Q: What does PET-OMat-S (machine-learned potential) give for a neutral La monovacancy (next to 3 Au, 1 La and 12 Ni) in La$_{3}$Ni$_{8}$Au (Cm) (36-atom cell, from the pure elements) (remark: doubtful: a label or description may not fit the structure that was computed)?
A: The defect formation enthalpy ΔH$_{f}$ is 1.4 eV.

Task: estimate the r²SCAN result for a substitutional P impurity at the O site (next to 3 Mg and 1 Ti) in inverse spinel Mg$_{2}$TiO$_{4}$ (Imma) (1 in 16) (remark: doubtful: it includes the strain energy of another functional's geometry).
Answer: substitutional energy 8.1 eV